DFT results

Crystal & Symmetry & System & Functional & Result \\
\hline
Ti$_4$AgAl$_5$ & No. 123 & +2.4% uniaxial strain along [001], other dimensions held & r2SCAN meta-GGA & mean nearest-neighbour distance 2.831 angstrom; distance from silver to the closest atom in its first coordination shell 2.837 angstrom; longest Ag–neighbour distance in the first coordination sphere 2.882 angstrom \\
TaTi$_2$SiC$_4$ & No. 156 & -4.5% biaxial strain in the (10-10) plane, other dimensions held & r2SCAN meta-GGA & mean nearest-neighbour distance 1.921 angstrom; distance from carbon to the closest atom in its first coordination shell 1.824 angstrom; longest C–neighbour distance in the first coordination sphere 2.070 angstrom \\
TiSn2S4Se2 & Cm & on the lattice of ZrSn2S4Se2 & HSE06+D3 & mean nearest-neighbour distance 2.527 angstrom; average distance from the Ti site to its 6 nearest neighbors 2.500 angstrom \\
InAl$_3$N$_3$As & No. 8 & on the lattice of InAl3N3P & DFT (PBEsol) & mean nearest-neighbour distance 1.946 angstrom; average distance from the As site to its 4 nearest neighbors 2.444 angstrom \\
ZrSnSe2Te2 & P-3m1 & on the lattice of ZrPtSe2Te2 & r²SCAN+D3(BJ) & mean nearest-neighbour distance 2.783 angstrom; average distance from the Sn site to its 6 nearest neighbors 2.868 angstrom \\
ScGaN$_2$ & No. 164 & on the lattice of InGaN2 & r2SCAN meta-GGA & mean nearest-neighbour distance 2.220 angstrom; average distance from the Sc site to its 6 nearest neighbors 2.259 angstrom \\
Al₂GaInSb₄ & P222 & applied [010]–[100] shear of +2.25% & r2SCAN meta-GGA & mean nearest-neighbour distance 2.831 angstrom; distance from aluminum to the closest atom in its first coordination shell 2.772 angstrom; longest Al–neighbour distance in the first coordination sphere 3.186 angstrom \\
carbon bisulfide & No. 64 & +4.5% biaxial strain in the (010) plane, other dimensions held & HSE06+D3 & mean nearest-neighbour distance 1.543 angstrom; distance from carbon to the closest atom in its first coordination shell 1.543 angstrom; longest C–neighbour distance in the first coordination sphere 1.543 angstrom \\